Crystal, Symmetry, Functional, Formation energy referenced to the Immm phases of TaPd2 and NbPd2 [meV atom⁻¹]
TaNbPd4, C2/m, RPA@r2SCAN, -11.39